Calculated properties

PBEsol gives interphase-boundary diffusion of In along coincidence-matched Rh(111)/O-terminated α-quartz SiO2(0001) (near-coincidence 13:4 cell, rotated through 13.9°, SiO2 layer under -1.5% and -1.5% in-plane strain) (remark: the same calculation in r2SCAN missed its lab check; an idealized interface) a migration energy of the substitutional indium–rhodium vacancy complex along [-101] of 2.71 eV and a migration energy of the substitutional indium–rhodium vacancy complex along [1-21] of 2.71 eV.